First-principles data

Compound & Symmetry & Method & Total magnetic moment per atom [μB/atom] \\
\hline
Na2CuTaS4 & I-42m, No. 121 & r2SCAN & 0.00 \\